Computed values

Calculations on a zirconium-on-scandium substitution in Sc<sub>2</sub>MoGa<sub>5</sub> in I4mm, tetragonal (site fraction 1/8) with HSE yield a substitution energy of 0.20 eV.

Calculations on a cobalt-on-iron substitution (13-fold site) in Fe<sub>2</sub>Si in P-62m, hexagonal (site fraction 1/18) with GGA-PBEsol (remark: doubtful: it relaxed to a cell whose proportions differ from the given one's by over 8%) yield a substitution energy of -0.03 eV.

Calculations on Sb substituting for Te in HfTaSe3Te in P3m1 (1 in 4) with r2SCAN+D3(BJ) (remark: doubtful) yield a substitution energy of 0.91 eV.

Calculations on Cd_Cu in wurtzite-stannite CZGS (substituted fraction x = 1/8) with LDA (remark: doubtful: it includes the strain energy of another functional's geometry) yield a substitution energy of 1.03 eV.

Calculations on Ga substituting for Au in Ni3AuO in Pm-3m (1 in 7) with GGA-PBEsol yield a substitution energy of -0.91 eV.

Calculations on a titanium-on-tungsten substitution (site 4 of 4) in NbW<sub>7</sub> in P4/mmm, tetragonal (site fraction 1/28) with r²SCAN yield a substitution energy of -0.34 eV.

With optPBE-vdW, we obtain for a gallium-on-mercury substitution (site 1 of 4) in CdHg<sub>4</sub>Zn<sub>3</sub>Te<sub>8</sub> in Cm, monoclinic (site fraction 1/12) (remark: doubtful: it includes the strain energy of another functional's geometry) a substitution energy of -0.28 eV.

Calculations on an iron-on-copper substitution in ZrCuSiP in P4/nmm, tetragonal (site fraction 1/8) with SevenNet-l3i5 (machine-learned potential) yield a substitution energy of -0.58 eV.